We ran HSE06 on the tin–nitrogen complex (Sn_{Hf}–N_{i}) in monoclinic hafnium oxide and found that its metastable transition level ε(+4/+3) measured from the VBM is 0.18 eV, its metastable transition level ε(+4/+3) measured down from the CBM is 5.51 eV, its metastable transition level ε(-1/-2) measured from the VBM is 4.58 eV, its metastable transition level ε(-1/-2) measured down from the CBM is 1.10 eV, its metastable transition level ε(-2/-3) measured from the VBM is 3.08 eV and its metastable transition level ε(-2/-3) measured down from the CBM is 2.60 eV.